crystal; case; functional; remark; free energy of reaction (each gas at 1 bar, 25 °C) [eV]; free energy of reaction (each gas at 1 bar, 400 °C) [eV]; free energy of reaction (each gas at 1 bar, 900 °C) [eV]
BPSG oxide with atomic ratios B/Si = 3/14 and P/Si = 2/14 (simulation cell Si28B6P4O75); reaction B-O + H2S → B-SH + H-O of one molecule with one B-O bond, one representative 1.38 Å B–O bond in a 142° B–O–P linkage, with 3 O ligands on the attacked B and 1 B and 1 P on the leaving O; r²SCAN+rVV10; "this method missed its lab check on reaction energies; the glass is a bond-switching model"; 1.48; 2.11; 2.92
a-ZrO2; reaction Zr-O + CH3OH → Zr-OCH3 + H-O of one molecule with one Zr-O bond, breaking one 2.02 Å bond, chosen for its low saddle-point energy, between an attacked Zr with 6 O ligands and a leaving O linking 3 Zr at 130° and 132° to the bond; r²SCAN+rVV10; "this method missed its lab check on reaction energies; a learned potential made the glass; other bonds change too; the search is unsure in glasses with a metal; the attacked bond doesn't fully break"; 0.93; 1.69; 2.65
a-ZnSnO3; reaction Sn-O + H2 → Sn-H + H-O of one molecule with one Sn-O bond, one 1.96 Å bond screened for low product energy, nearest neighbours 5 O for the attacked Sn and 1 Sn plus 2 Zn for the leaving O, whose remaining bonds lie 110° and 112° from this one; r²SCAN+rVV10; "this method missed its lab check on reaction energies; a learned potential made the glass; other bonds change too; the search is unsure in glasses with a metal; reducing the cations instead may be far more favourable; the attacked bond doesn't fully break"; 0.58; 1.07; 1.72
a-La2Si2O7; reaction La-O + HCl → La-Cl + H-O of one molecule with one La-O bond, attack at La in 8-fold O coordination, breaking a typical 2.64 Å bond to O, which has 1 Si and 3 La nearest neighbors and bond angles of 94°, 98° and 113° with that bond; r²SCAN+rVV10; "this method missed its lab check on reaction energies; a learned potential made the glass; other bonds change too; the search is unsure in glasses with a metal; the molecule falls apart with no barrier; the attacked bond doesn't fully break"; 0.14; 0.76; 1.56